Compound & Space group & expt. & Functional & ΔE_f [eV atom⁻¹] \\
\hline
WCrO6 & Pm & - & PBE+D3(BJ) & -1.84 \\
Y₄Sc₃InN₈ & P2/m & - & DFT-PBEsol & -1.66 \\
Ba3SeTe2 & P-6m2 & - & DFT-PBEsol & -1.81 \\
GST124 & I4̄m2 & GeSb2Te4 (phase not stated): formation enthalpy = -92 kJ/mol & DFT-PBE & -0.01 \\